Calculated properties

Crystal	Symmetry	System	Method	Remark	Result
Cd₃S₂Te	P6₃mc	(10-10)-oriented surface, thickness t = 11.1 Å	DFT (r2SCAN)	-	surface energy 0.3 J/m2
Cs2SnBr4I2	I4/mmm	-	DFT (r2SCAN)	-	mean electron mass 0.36 m_e
Y₂Pd₃ZnSi₄	P-4m2	point defect Ni_{Pd} (5-fold site), 1 of 12 replaced	hybrid DFT (HSE06)	-	density of states within about 0.4 eV of the Fermi level 0.272 states/eV per atom
Nb8Pd	I4/mmm	neutral H interstitial, 27-atom cell	N12	-	density of states within about 0.4 eV of the Fermi level 0.914 states/eV per atom
Mg₂CdHgTe₄	P3m1	point defect In_{Hg}, 1 of 4 replaced	WC	-	theoretical widest gap near the Fermi level 0.655 eV; theoretical gap between filled and empty levels 0.000 eV
Sc₂InAlC	P4/mmm	point defect Ga_{In}, 1 of 6 replaced	DFT (PBEsol)	-	substitution energy -0.2 eV
Ba₂Bi₂LiAgS₂Se₄	Amm2	-	SCAN	doubtful: it includes the strain energy of another functional's geometry	energy of formation -1.2 eV/atom
RbNaO	P4/nmm	(100)-oriented surface, thickness t = 6.1 Å	HLE17	-	theoretical smallest direct gap 1.469 eV